First-principles data

Calculations on rhombohedral Ca$_{2}$Ni$_{3}$Sn in R$\bar{3}$m with HSE06 yield a DOS within ~0.2 eV of E$_{F}$ of 0.330 states/eV per atom. With HSE06, we obtain for CeRuAsO in P4/nmm a DOS within ~0.2 eV of E$_{F}$ of 0.155 states/eV per atom, a spin polarization near E$_{F}$ of -2.07 % and a highest spin magnetic moment among all atomic sites of 0.900 μB.